Simulation summary

According to ωB97M-V//ωB97X-D3(BJ), gaseous Ta(NMe2)2 (name: bis(dimethylamido)tantalum) has a ground-state spin multiplicity of 2. According to r²SCAN ΔSCF on r²SCAN+rVV10 geometries, a C atom (bonded to H and 2 C, and to Si of the surface; one of 2 alike) of intact adsorbed benzotriazole on Si(100)-p(2×2) (clean, buckled dimers) (surface concentration Γ = 0.85 nm⁻²) (remark: its lab check passed, but had no case like this) has a core-level C 1s binding energy (from the vacuum level of the adsorbate-free surface, calibrated to one measured line) of 289.90 eV.